MS-PBEl predicts that a (100)-oriented magnesium sulfate surface [I-4] (10.4 Å film) has an electron affinity of 2.64 eV.
SCAN+rVV10 predicts that Hg at the Cu position (Hg_Cu) in a sheet of CuC4N2H4Cl2 (1 in 4) has an electron affinity of 4.72 eV.